When Cd3Hg2S5 (Imm2) is calculated with BEEF-vdW, the lowest q = 0 optical phonon frequency ν<sub>opt</sub> (minus sign if imaginary) is 11.57 cm^-1.
We ran DFT (r2SCAN) on BaTi2O5 (C2/m) (at 4 GPa) and found that its m<sub>h</sub>* (harmonic average over directions) is 2.878 m_0.
When Ni<sub>2</sub>MnRhSe<sub>8</sub> (C2/m) is calculated with r2SCAN+rVV10 (remark: not the ground state), the magnetization M is 0.24 μB per atom.
We ran DFT (r2SCAN) on NbCu2CoAl2 (Pmma) and found that its average DOS within approximately ±0.4 eV of the Fermi level is 0.533 states/eV per atom.
When Au<sub>4</sub>TiMg (Cmmm) is calculated with DFT (r2SCAN), the E<sub>f</sub> is -0.52 eV/atom.
We ran rVV10 on Al<sub>4</sub>Ga<sub>4</sub>Se<sub>7</sub>S (P3m1) (+3% biaxial strain in the (0001) plane) and found that its volume per atom is 26.3 Å^3/atom.
We ran SevenNet-l3i5 (machine-learned potential) on CoAu<sub>2</sub>MgC (P4/mmm) and found that its lowest q = 0 optical phonon frequency ν<sub>opt</sub> (minus sign if imaginary) is 16.95 cm^-1.
We ran DFT (PBEsol) on Al<sub>6</sub>AgCoRu<sub>2</sub> (Amm2) and found that its E<sub>f</sub> is -0.45 eV/atom.
When Pb2HgS2Br2 (C2/m) is calculated with DFT-LDA (remark: doubtful: it relaxed to a cell whose proportions differ from the given one's by over 8%), the CBM effective mass is 0.32 m_0.
When SnAl<sub>2</sub>MgO<sub>6</sub> (P-3m1) is calculated with rev-vdW-DF2, the c<sub>44</sub> is 43.85 GPa and the ν<sub>VRH</sub> is 0.227.
We ran DFT (r2SCAN) on GaCuO<sub>2</sub> (Pna2<sub>1</sub>) and found that its first-shell O bond distance (max.) is 2.216 Å.
When CuAu<sub>3</sub>Co (C2/c) is calculated with DFT (r2SCAN) (remark: not the ground state; doubtful), the volume per atom is 15.3 Å^3/atom.
We ran r2SCAN+D3(BJ) on WTiS<sub>2</sub>Se<sub>2</sub> (P-3m1) (-0.5% biaxial strain in the (0001) plane) and found that its length of lattice vector a is 3.291 Å, its unit-cell edge length c is 25.15 Å, its mass per unit volume is 6.388 g/cm^3, its average nearest-neighbor distance is 2.451 Å, its smallest first-neighbour distance of titanium is 2.395 Å and its first-shell Ti bond distance (max.) is 2.542 Å.
When Sn<sub>3</sub>HfS<sub>6</sub>Se<sub>2</sub> (C2) is calculated with SevenNet-l3i5 (machine-learned potential), the lowest q = 0 optical phonon frequency ν<sub>opt</sub> (minus sign if imaginary) is 46.17 cm^-1.
We ran rev-vdW-DF2 on Hf<sub>2</sub>TiS<sub>5</sub>Se (Cm) and found that its m<sub>h</sub>* (harmonic average over directions) is 0.333 m_0.
We ran r2SCAN+SOC on W<sub>5</sub>Ta<sub>2</sub>Nb (Pm) and found that its average DOS within approximately ±0.2 eV of the Fermi level is 0.486 states/eV per atom.